Simulation summary

1. CdPb2Cl6 [No. 162]: DFT-LDA volume 27 Å³/atom